First-principles data

- tetragonal In2PAs (P-4m2), +2.4% biaxial strain in the (001) plane, other dimensions held: DFT (PBEsol) mean distance to the nearest neighbour 2.619 Å, shortest distance from As to its first shell of neighbours 2.661 Å, longest distance from As to its first shell of neighbours 2.661 Å
- MgCuO2, two-dimensional (2D) nanosheet: DFT (PBE) mean distance to the nearest neighbour 2.038 Å, height between the outermost atoms 6.867 Å, lattice constant a 2.882 Å, mean distance from the Cu site to its 4 nearest neighbours 2.038 Å
- cubic ZnS, +4.5% shear strain between [110] and [001]: DFT (PBEsol) mean distance to the nearest neighbour 2.309 Å, shortest distance from Zn to its first shell of neighbours 2.309 Å, longest distance from Zn to its first shell of neighbours 2.334 Å
- cubic MgRh (Pm-3m), on the lattice of RhAl: r2SCAN meta-GGA mean distance to the nearest neighbour 2.579 Å, mean distance from the Mg site to its 8 nearest neighbours 2.579 Å